Calculated properties

Compound; Space group; Case; Theory; Remark; Result
IrO₂; P4₂/mnm; Reᵢ center; RPBE on r2SCAN geometries; "not checked against measurements; it pushes an atom of Ir off its site"; Re defect formation energy (reference: elemental bulk Re) 4.25 eV
VN; P-6m2; Clᵢ center, most stable configuration, Cl on the site of a displaced N atom, 6 V and 9 N neighboring Cl, host N left off lattice positions, relative to Cl₂ gas; PBEsol on rescaled r2SCAN geometries; "not checked against measurements; the lowest interstitial has a host atom off its site, which may take a high barrier to reach; in the undisturbed crystal it would dissolve less, bind to vacancies much more strongly and perhaps move faster; the small cell strains the interstitial, raising its energy"; "solution energy E_sol excluding zero-point energy 8.27 eV; solution energy E_sol with r²SCAN ZPE 8.34 eV"
Ni3Si; Pm-3m; La on Si's site; RPBE on r2SCAN geometries; not checked against measurements; defect formation energy of dissolved La, chemical potentials fixed by bulk La and bulk Si 2.99 eV
an extra Co atom in phosphosilicate glass with one P to eight Si; -; charge +1, Fermi level at mid-gap, mean over cells' lowest sites; HSE06 on r2SCAN geometries; "not checked against measurements; the glass is a bond-switching model"; solution energy with a gas-phase Co atom as reference -2.32 eV
MoN; Pnma; sulfur trapped by the nitrogen vacancy, S neighbouring 6 Mo and 6 N, vacancy creation included, S from H₂S precursor giving off H₂, N removed to its elemental phase; PBEsol on rescaled r2SCAN geometries; "not checked against measurements; the defect's cell may have distorted, which slightly raises its energy"; "solution energy E_sol excluding zero-point energy 2.55 eV; solution energy E_sol with r²SCAN ZPE 2.50 eV"
HfAl₂O₅ in non-crystalline form; -; one Ne atom, min.-energy site, 1 cell, d(center–nearest atom) = 2.25 Å in pristine glass, min. contact d(Ne···O) = 2.41 Å; PBE0-D3(BJ) on r2SCAN+rVV10 geometries; "not checked against measurements; a learned potential made the glass"; solution energy E_sol (gas-phase reference, negative = bound) 0.67 eV
ScAl; Pm-3m; Pd_Sc center; optB86b-vdW on r2SCAN geometries; "not checked against measurements; may not be converged with the cell's size"; defect formation energy of dissolved Pd, chemical potentials fixed by bulk Pd and bulk Sc -0.44 eV
one additional Rh atom in an amorphous SiO₂ network carrying one OH group per six Si atoms; -; charge +1, Fermi level at the gap centre, ⟨lowest-energy site⟩ averaged over the simulation cells; HSE06 on r2SCAN geometries; "not checked against measurements; the glass is a bond-switching model"; solution energy with a gas-phase Rh atom as reference -2.08 eV
Pd₂Si; P-62m; Mg_Si center, lowest-energy inequivalent site; optB86b-vdW on r2SCAN geometries; not checked against measurements; defect formation energy of dissolved Mg, chemical potentials fixed by bulk Mg and bulk Si 0.24 eV
Au; Fm-3m; K_Au center; RPBE on r2SCAN geometries; not checked against measurements; K defect formation energy (reference: elemental bulk K) 0.77 eV
RhSi; Pnma; Pt on Si's site; DFT (r2SCAN); not checked against measurements; defect formation energy of dissolved Pt, chemical potentials fixed by bulk Pt and bulk Si 3.05 eV
WSi2; I4/mmm; Y on Si's site, rich limits set by the pure elements or spontaneous vacancies, ignoring other compounds; PBEsol on r2SCAN geometries; "not checked against measurements; may not be converged with the cell's size"; "dissolution energy of Y from bulk Y (W-rich) 2.87 eV; dissolution energy of Y from bulk Y (Si-rich) 3.54 eV"